Simulation summary

When an In atom (neighbours O at 2.06, 2.12, 2.13, 2.18 and 2.20 Å; nearest metal Ga at 3.01 Å; 4.63 Å from the defect) at an O vacancy (charge +1; the missing O was bonded to 2 Ga and 1 Zn; nearest metals Ga at 1.7 Å, Ga at 1.9 Å, Zn at 2.3 Å, Ga at 3.6 Å and In at 3.8 Å) in InGaZnO4 in a low-density amorphous state at 4.75 g/cm³ is calculated with HSE06 on r2SCAN geometries (remark: not checked against measurements; a learned potential made the glass; this method's Ga and In couplings were 30 to 70% too small in two measured radicals; the isotropic part lacks core polarization; this form is never the stable one in HSE06), the ¹¹⁵In isotropic hyperfine coupling constant is 133 MHz, the smallest-magnitude principal value of the ¹¹⁵In hyperfine tensor is 128 MHz, the intermediate-magnitude principal value of the ¹¹⁵In hyperfine tensor is 129 MHz and the principal ¹¹⁵In hyperfine coupling constant of greatest magnitude is 144 MHz.